| Formula | Space group | Case | Functional | Remark | Result |
|---|---|---|---|---|---|
| UNiBa2O6 | Fm-3m, no. 225 | gap: HSE06, wavelength: 218, thickness: 500 | an independent-particle absorption spectrum (r2SCAN+U, shifted to HSE06's gap) | - | computed height of the onset of absorption above the band gap 0.94 eV; refractive index at 218 nm 2.37; birefringence at 218 nm 0.000 |
| Mo2CaO4 | Fd-3m, no. 227 | temperature: 300 | Boltzmann equation in the hybrid HSE06 | without scattering by spins | mean lattice thermal conductivity at 300 K by the Boltzmann equation in HSE06 1.28 W/(m K); lattice thermal conductivity in its worst direction at 300 K by the Boltzmann equation in HSE06 1.08 W/(m K); ratio of the best direction's lattice thermal conductivity to the worst's at 300 K by the Boltzmann equation in HSE06 1.55 |
| Ir4Fe5 | I4/mmm, no. 139 | - | r²SCAN | - | largest atomic moment 3.11 μB; magnetisation 0.00 T; size of the spin polarisation at Fermi level 0.00 %; lead of parallel spins over the best other order -34 meV per magnetic atom |
| Al6Ag6Ca | Immm, no. 71 | - | r²SCAN | - | energy of formation -0.16 eV per atom |
| CsSbSe2 | P21/c, no. 14 | (10-2) facet | r2SCAN+rVV10 | - | surface energy 0.26 J/m² |
| silver aluminum telluride | I-42d, no. 122 | - | r2SCAN's bands fitted to HSE06's (with spin-orbit coupling) | - | band gap of the bands used, in HSE06 with spin-orbit coupling 2.13 eV |
| TlNaTe | P4/nmm, no. 129 | - | HSE06+D3 | - | net moment 0.00 μB per atom |
| Ba2IrO5 | Pnma | - | Boltzmann equation in r2SCAN | without scattering by spins | ratio of the lattice thermal conductivity in r2SCAN at 300 K in the best direction to that in the worst 2.25; lattice thermal conductivity in r2SCAN at 300 K in the worst direction 1.06 W/(m K); mean lattice thermal conductivity at 300 K by the Boltzmann equation in r2SCAN 1.59 W/(m K) |
| Os6Pa2B | Fm-3m, no. 225 | (311) facet | r²SCAN | - | work function 4.24 eV |
| CrBaTeO6 | C2, no. 5 | - | r²SCAN | - | density 5.16 g/cm³; energy above competing phases 30 meV/atom; cohesive energy 4.81 eV/atom |
| MgCu2SiSe2S2 | C2, no. 5 | - | r²SCAN | - | bulk modulus 74 GPa |
| Tl2Ag2GeTe4 | P2/c | - | r2SCAN+rVV10 | - | bulk modulus 34 GPa |